We ran LDA on a free-standing 2D crystal of MoSe4Ta (space group Pmmn) (3-layer) and found that its density of states within about 0.2 eV of the Fermi level is 0.588 states/eV per atom.
When VMo3S8 (space group Pm) is calculated with rVV10, the density of states within about 0.4 eV of the Fermi level is 0.472 states/eV per atom.
We ran PBE+D3(BJ) on rock-salt LaSb and found that its density of states within about 0.4 eV of the Fermi level is 0.170 states/eV per atom.
We ran PBE on the (100) surface of NbAs (space group I41md) (5.2 Å film) and found that its surface energy is 2.23 J/m².
When AlAs3Ga3InP2 (space group Cm) is calculated with r2SCAN, the theoretical band gap is 1.39 eV.
We ran PBE on Co3NiO6Pd2 (100) (space group C2/m) (7.1 Å thick) (remark: doubtful) and found that its density of states within about 0.2 eV of the Fermi level is 0.468 states/eV per atom.
When a sheet of BiSbSeTe2 (space group P21/m) (2 layers) is calculated with r2SCAN+D3(BJ), the mean distance to the nearest neighbour is 2.964 Å, the height between the outermost atoms is 17.40 Å and the mean spacing of the layers is 10.25 Å.
We ran vdW-DF-cx on a free-standing 2D crystal of GeSb2Te4 (space group R3m) (number of layers: 1) (remark: doubtful) and found that its electron affinity is 4.78 eV.
When the (100) surface of Pb2Si3C5 (space group C2) (15.0 Å film) is calculated with HSE06@PBE, the electron affinity is 2.96 eV.
We ran PBE on Ga substituting for Cd (site 2 of 3) in CdHgS2 (space group Cm) (site fraction 1/9) and found that its lattice constant a is 15.57 Å, its lattice constant b is 4.209 Å, its lattice constant c is 10.04 Å, its mean distance from the doped site to its 4 nearest neighbours is 2.357 Å and its change in volume per atom is -0.182 %.
When In substituting for Ga in F4GaK (space group I-4m2) (site fraction 1/5) is calculated with PBEsol, the substitution energy is 0.72 eV.
We ran PBE+D3(BJ) on a neutral interstitial H atom in SSeSn (space group P3m1) (calculated in a cell of 36 atoms) and found that its largest shift of a host atom is 0.385 Å.